Mn3PdPt2Ni6 (C2/m)
functional: WC
remark: doubtful: it includes the strain energy of another functional's geometry
ΔH_mix relative to MnPtNi2 (P4/mmm) and MnPdNi2 (P4/mmm): -2.116 meV/atom